Computed values

tetragonal ZrO2:Ti (P42/nmc, Ti at 37.5% of cations), stress-free, one quasi-random Zr20Ti12O64 cell by r²SCAN (remark: not checked against measurements; the tetragonal cell is distorted, and is tetragonal only on average) => pseudocubic lattice parameter, shortest axis 4.970 angstrom, intermediate pseudo-cubic cell parameter 5.014 angstrom, longest cell edge in the pseudocubic setting 5.291 angstrom
gas-phase oxidative addition Ru(C2H5)Cp(CO) + H2 → RuH2(C2H5)Cp(CO) by transition-state theory with Eckart tunneling on ωB97M-V//ωB97X-D3(BJ) (remark: this method missed its lab check on rates; part of the path wasn't followed, so the barrier may be higher; a lower saddle may exist; one step's saddle wasn't found in DFT; may be far slower at low pressure) => decadic logarithm of the fraction of reactive collisions in the infinite-pressure limit at 100 °C -9.9, decadic logarithm of the fraction of reactive collisions in the infinite-pressure limit at 200 °C -8.1, decadic logarithm of the fraction of reactive collisions in the infinite-pressure limit at 300 °C -6.9, decadic logarithm of the fraction of reactive collisions in the infinite-pressure limit at 400 °C -6.0
third transition state in the aqueous cleavage of the P-O bond of PO(OH)2-OPO(OH)2 (a cluster model of phosphosilicate glass) by HF with H3O⁺, 3 further explicit waters, etchant at 1 mol/L, its parts already together, associative path; at this point: P-O breaks and H transfer by B3LYP-D4/C-PCM => r(P–O_leaving) 2.147 angstrom, unsigned wavenumber of the imaginary mode 147 1/cm
CuAl2 (space group I4/mcm), H trapped at a vacancy of Al, H next to 2 Al by r²SCAN (remark: rough, from a coarse k-mesh) => relaxation volume 0.4 Å3
the aqueous half-reaction [Fe(OH)3(H2O)3] + e⁻ ⇌ [Fe(OH)3(H2O)]⁻ + 2 H2O by PBE0-D3(BJ)/SMD//B3LYP-D4 with no outer waters and a literature proton hydration energy (remark: the same calculation in ωB97M-V/SMD missed its lab check; the method's mean absolute error on like measurements is 0.38 V) => standard reduction potential E° versus the standard hydrogen electrode -0.21 V
NHBr⁺ + H + 2e⁻ channel in electron ionization of gaseous NH2Br by CCSD(T)//ωB97X-D3(BJ) (remark: not checked against measurements; a ground state's spin is unsure) => thermochemical onset at 0 K 14.16 eV
elementary step cyclo[C(CH2CH3)CH2CH2CH2CH]* → cyclo[C(CH2CH3)CH2CH2CHCH]* + H* on the Al/Co-terminated CoAl(110) surface by optB88-vdW//rev-vdW-DF2 (remark: the same calculation in rev-vdW-DF2 missed its lab check) => intrinsic activation energy of the surface step, from the adsorbed reactant 0.29 eV, apparent activation barrier, referenced to the gas-phase reactant -0.73 eV
reaction Ti(N(CH3)2)2Cl2* → Ti(N(CH3)2)Cl2* + N(CH3)2* on Al-terminated Al3Ti(110) by optB88-vdW//rev-vdW-DF2 (remark: this method puts whole depositions too far uphill) => reaction energy relative to isolated adsorbed species, without coadsorbate interactions -0.13 eV